Simulation summary

| crystal | space group | case | method | remark | result | experiment |
|---|---|---|---|---|---|---|
| Cs₂PbGeI₆ | P4/mmm | pressurized to 1.5 GPa | PBE+D3(BJ) | - | calculated band gap 0.60 eV | - |
| bcc Fe | Im-3m | - | SevenNet-0 (machine-learned potential) | - | bulk modulus 96 GPa | bulk modulus = 169.8 GPa (293 K, soft) |
| InAlNSb | P3m1 | - | GGA-PBEsol | - | density of states within about 0.2 eV of the Fermi level 0.225 states/eV per atom | - |
| K₂Na₂OI₂ | I4/mmm | biaxially strained by +2.4% in the (001) plane | optB88-vdW | - | calculated band gap 1.46 eV | - |
| PtCo₃SiGe₃ | Pm | - | MACE-MPA-0 (machine-learned potential) | - | lowest optical phonon at the zone centre (negative if imaginary) 95.78 cm⁻¹ | - |
| Sc₂Mn₄Al₃C₃ | Cmcm | - | GGA-PBE | - | magnetic moment 0.00 μB/atom | - |
| WV3S4Te4 | P3m1 | - | r2SCAN+rVV10 | doubtful: it includes the strain energy of another functional's geometry | formation energy -0.61 eV/atom | - |
| Rb₄KFe₃O₆ | I-42d | - | PBE+U | - | lattice constant a 8.767 Å; lattice constant c 14.92 Å | - |
| Ba₂ZnBi₂ | Ibam | biaxially strained by +1.5% in the (010) plane | HSE06@PBE | - | calculated smallest direct gap 0.766 eV | - |
| lutetium orthotantalate | P-4m2 | - | HSEsol | - | calculated smallest direct gap 4.178 eV | - |
| CdCl2-type NiCl2 | R-3m | -1% biaxial strain in the (0001) plane | vdW-DF-C09 | without LO-TO splitting | highest zone-center phonon 273 cm-1 | - |
| RbKHgO₂ | I4mm | uniaxial [001] strain of +1.2% | PBE0@PBE | - | calculated smallest direct gap 4.249 eV | - |